Formula, Symmetry, System, Functional, Remark, Bulk elastic modulus [GPa]
TiWZn4, P4/mmm, -, MACE-MPA-0 (machine-learned potential), doubtful: it relaxed to a cell whose proportions differ from the given one's by over 8%, 137
Hf2SiGe, Pmn21, -, DFT-PBEsol, -, 150
HfPtPd2, P4/mmm, -, DFT-PBEsol, -, 224
monoclinic NiPtTe10, "C2/m, monoclinic", -, PET-OMat-S (machine-learned potential), -, 26
orthorhombic HfSc3Ir2, "Fmm2, orthorhombic", -, DFT-HSE06, -, 123
tetragonal ordered Hf0.5Zr1.5Ni, "P4mm, tetragonal", -, DFT-PBEsol, -, 134
CaAl2SeTe3, P1, -, DFT-r2SCAN, -, 23
MgCuP, P63mc, -, SevenNet-l3i5 (machine-learned potential), -, 89
IrPSe, P213, -, HSEsol+SOC, -, 208
SrAg2Se2, P-3m1, -, DFT-r2SCAN, -, 53
tetragonal VCuAs, "P4/nmm, tetragonal", -, DFT-PBEsol, -, 144
orthorhombic ordered Mg0.25Hg0.75Se0.75Te0.25, "Pmm2, orthorhombic", -, DFT-PBEsol, -, 47
rhombohedral K3AuC4N4, "R3c, rhombohedral", -, PET-OMat-S (machine-learned potential), -, 19
tetragonal PtPdSn4, "P4/mmm, tetragonal", -, HISS, -, 97
triclinic AcAg2BSe3S, "P1, triclinic", -, SevenNet-0 (machine-learned potential), -, 49
tetragonal YNi2Si2, "I4/mmm, tetragonal", -, DFT-PBEsol, -, 149
monoclinic ordered AgBS1.5Se0.5, "C2, monoclinic", -, DFT-PBEsol, -, 96
hexagonal ReSTe, "P-6m2, hexagonal", -, rVV10, -, 45
orthorhombic Mg3Hf2ZrIr3In3, "Imm2, orthorhombic", -, MACE-MPA-0+D3(BJ) (machine-learned potential), -, 163
tetragonal ordered In0.8Al0.2P0.8As0.2, "I-4m2, tetragonal", -, GFN1-xTB (tight binding), -, 66
monoclinic Ir3Ni2, "C2/m, monoclinic", -, DFT-PBEsol, -, 327
cubic NbRhNi4, "F-43m, cubic", -, DFT-PBEsol, -, 254
orthorhombic Ag2PbSiS2Se2, "Fmm2, orthorhombic", -, PET-OMAD-S (machine-learned potential), -, 50
orthorhombic Rb4HI3, "Cmmm, orthorhombic", -, MACE-MPA-0 (machine-learned potential), -, 11
trigonal CsYBiH, "P3m1, trigonal", -, PET-MAD-S 1.6 (machine-learned potential), -, 18
rhombohedral ordered PbGe0.5Si3.5, "R3m, rhombohedral", -, DFT-PBEsol, -, 66
monoclinic LuScCCl2, "P2/m, monoclinic", -, HSE06+D3(BJ), -, 53
cubic TiNiCuAl, "F-43m, cubic", -, HSE12s, -, 160
tetragonal ordered NaMgSb0.5As0.5, "P4/nmm, tetragonal", 2:2 superlattice, DFT-PBEsol, -, 32
monoclinic TaWCu2, "Pm, monoclinic", -, DFT-r2SCAN, -, 211
tetragonal SrRhNiGa2, "I-4m2, tetragonal", -, DFT-HSE06, -, 70
tetragonal LaZrBi, "P4/nmm, tetragonal", -, DFT-HSE06, -, 73